Simulation summary

crystal, symmetry, case, functional, remark, surface energy γ [J/m²]
Sr2AuN(11-20), "R3m, rhombohedral", slab thickness = 5.7 Å, DFT-PBEsol, -, 0.76
Ga4N3P(11-20), "R3m, rhombohedral", slab thickness = 8.3 Å, DFT-HSE06, doubtful: it includes the strain energy of another functional's geometry, 0.82
Ta2Mo3(110), "P4/mmm, tetragonal", slab thickness = 9.0 Å, r²SCAN+SOC, doubtful: it includes the strain energy of another functional's geometry, 2.94
Ti2Pt2In, P4/mbm, "(100) surface, 7.4 Å film", DFT-HSE06, doubtful: it includes the strain energy of another functional's geometry, 2.00
CuAl2Se3I(010), "Cm, monoclinic", slab thickness = 7.8 Å, DFT-PBEsol, -, 0.46
Pb6Se5Te(010), "C2/m, monoclinic", slab thickness = 19.6 Å, DFT-PBEsol, -, 0.43
RuIrCo4(010), "Amm2, orthorhombic", slab thickness = 6.5 Å, DFT-r2SCAN, doubtful: it includes the strain energy of another functional's geometry, 2.56
W2Al(11-20), "P-3m1, trigonal", slab thickness = 11.1 Å, r²SCAN+SOC, -, 2.66
SrCaNF(11-20), "R3m, rhombohedral", slab thickness = 5.4 Å, DFT-r2SCAN, -, 1.20
Sc3GeN(100), "P4/mbm, tetragonal", slab thickness = 12.2 Å, DFT-HSE06, doubtful: it includes the strain energy of another functional's geometry, 1.35
BaZn2AsSb(100), "P4/nmm, tetragonal", slab thickness = 9.7 Å, DFT-r2SCAN, -, 0.50
LaPdAg2In4(10-10), "R-3m, rhombohedral", slab thickness = 6.7 Å, DFT-PBEsol, -, 0.94
Nb6Ni7, R-3m, "(10-11) surface, 4.1 Å film", HISS, doubtful: it includes the strain energy of another functional's geometry, 2.72
Pb3SnSe4(100), "I4/mmm, tetragonal", slab thickness = 12.1 Å, DFT (LDA), doubtful: it includes the strain energy of another functional's geometry, 0.26
ScZr2Bi, Cmcm, "(001) surface, 8.5 Å film", DFT-HSE06, doubtful: it includes the strain energy of another functional's geometry, 1.43
Pt2PdGe4(11-20), "R-3m, rhombohedral", slab thickness = 7.9 Å, DFT-r2SCAN, -, 0.98
Ge2Si7C(11-20), "R3m, rhombohedral", slab thickness = 3.7 Å, vdW-DF, doubtful: it includes the strain energy of another functional's geometry, 0.80
HfTi4C2N3(001), "C2/m, monoclinic", slab thickness = 9.7 Å, DFT-r2SCAN, -, 2.54
CdHgSSe(100), "Pmn21, orthorhombic", slab thickness = 6.3 Å, DFT-r2SCAN, -, 0.28
TaCo4Ga3, I4/mmm, "(100) surface, 10.2 Å film", r²SCAN+rVV10, -, 2.27
MnP-type NiGe(001), -, slab thickness = 5.7 Å, DFT-r2SCAN, -, 1.50
Au8In2Ge(001), "Immm, orthorhombic", slab thickness = 11.8 Å, TM, doubtful: it includes the strain energy of another functional's geometry, 1.33
FeCoNi2, P-3m1, "(11-20) surface, 4.9 Å film", optB88-vdW, doubtful: it includes the strain energy of another functional's geometry, 2.78
HfZrBi(110), "I4mm, tetragonal", slab thickness = 7.9 Å, TM, doubtful: it includes the strain energy of another functional's geometry, 1.51